Simulation summary

Formula & Space group & System & Theory & Result & measured \\
\hline
tetrataenite (NiFe) & - & relaxed from P4/mmm & DFT (LDA) & density of states within about 0.2 eV of the Fermi level 0.595 states/eV per atom; mean Fermi velocity 4.902 10⁵ m/s; spin polarisation near the Fermi level -37.33 %; largest spin moment on one atom 2.641 μB; energy relative to the CsCl type structure -177.2 meV/atom & Fe0.5Ni0.5 (alloy, Fm-3m): ordered moment 2.54 μB (single crystal, for Fe, 300 K, disordered, neutron scattering) \\
TaMo & No. 65 & - & DFT (LDA) & density of states within about 0.2 eV of the Fermi level 0.703 states/eV per atom; mean Fermi velocity 6.699 10⁵ m/s & - \\
CsAgF3 & I4/mcm & +2.4% biaxial strain in the (001) plane, other dimensions held & WC & density of states within about 0.2 eV of the Fermi level 0.217 states/eV per atom; energy relative to the unstrained cell 3.096 meV/atom; mean in-plane stress, positive in tension 1.471 GPa & - \\
SnPtSe$_4$ & No. 164 & - & optB88-vdW & density of states within about 0.2 eV of the Fermi level 0.148 states/eV per atom & - \\